## amorphous InGaZnO4 quenched at 3 K/ps, O atom (neighbours Ga at 1.80 Å (which has 4 O), In at 2.08 Å (6 O), In at 2.31 Å (5 O)), undefected host, quenched structure no. 1, broadening width 1 eV, energies corrected to reproduce the experimental peak in ZnO
r2SCAN with a full core hole results
remark: not checked against measurements; a learned potential made the glass
O K-edge σ_abs at peak 1 of 2: 0.98 Mb
σ_peak (O K-edge, 2nd of 2 peaks): 0.90 Mb